First-principles data

r2SCAN meta-GGA predicts that ScAsTe (P4/nmm, no. 129) (elements: metals) has an energy cost of the most favourable interchange of two atoms of different species of 1.09 eV. r2SCAN+rVV10 predicts that a (023) slab of zirconium gallium carbide (Zr4GaC2) (Cmcm, no. 63) has a γ_surf of 2.19 J/m^2. r2SCAN+rVV10 gives Sm2CoGa3 intermetallic (Pmm2, no. 25) a volume of 20.4 A^3/atom. r2SCAN meta-GGA gives a (311) slab of Ta2NbRu3 intermetallic (Pmma, no. 51) a γ_surf of 2.31 J/m^2. r2SCAN+rVV10 predicts that magnesium germanide (MgGe64) (P-43m, no. 215) has a volume of 22.6 A^3/atom. r2SCAN meta-GGA predicts that S_{i} in rhodium boride (Rh7B3) (P6_3mc, no. 186) (remark: with one B atom pushed out of its site, with the framework broken) has a binding energy of an extra sulfur atom to the host lattice of -0.81 eV. DFT (PBEsol) gives praseodymium palladium antimonide (PrPdSb) (P6_3/mmc, no. 194) (remark: 4f moments left out) a net magnetization of 0.00 Bohr magnetons per atom. HSE06 hybrid DFT predicts that lead zirconium titanium oxide (Pb3Zr2TiO9) (P3m1, no. 156) has a calculated minimum direct energy gap of 4.01 eV and a calculated band gap with SOC of 3.75 eV. r2SCAN meta-GGA predicts that Cs3BaEu4Mo8O32 (F222, no. 22) has an E_f of -2.57 eV per atom. HSE06 hybrid DFT predicts that La3SbO7 (Cmcm, no. 63) has a calculated energy band gap of 4.65 eV. HSEsol gives nickel iridium nitride (NiIr7N16) (P1, no. 1) a maximum local magnetic moment of 0.97 μB and a volume magnetization μ0M of 0.00 T. RPA, on RPBE's structures predicts that a (001) slab of strontium rhodium silicide (SrRh2Si2) (I4/mmm, no. 139) has an OH adsorption energy E_ads calculated within the random-phase approximation (RPA) of -1.49 eV, a ΔE_O* (RPA) of -1.94 eV and a RPA adsorption energy of O relative to that of OH of -0.45 eV. r2SCAN meta-GGA predicts that Ca5Co3Si4O16 (P-1, no. 2) has a B0 of 112 GPa. r2SCAN+rVV10 predicts that MnGa2 intermetallic (P4/mmm, no. 123) has a modulus of rigidity (G) of 66 GPa and a modulus of elasticity in tension of 159 GPa. r2SCAN+rVV10 gives a (111) slab of double perovskite Ba2ZnUO6 (remark: edges about 1.2 eV deeper on a face of like energy) a semilocal electron affinity χ = E_vac − EC of 2.78 eV and an ionisation potential from a semi-local functional of 4.71 eV. r2SCAN meta-GGA predicts that a (013) slab of HfNb2Mo intermetallic (Immm, no. 71) has a work function φ of 3.71 eV.